Sn4Sb3 (R-3m, No. 166) was studied in r2SCAN, where its current spin polarisation (positive for majority spin) equals 0.00 %, its lowest plasma frequency ω_p along any direction equals 4.21 eV, its ω_p (maximum over directions) equals 6.16 eV, its ρ × λ equals 17.9 10⁻¹⁶ Ω m², its resistivity–mean free path product along the most favorable axis equals 15.1 10⁻¹⁶ Ω m² and its resistivity scaling figure of merit ρ_0 × λ (worst axis) equals 28.3 10⁻¹⁶ Ω m².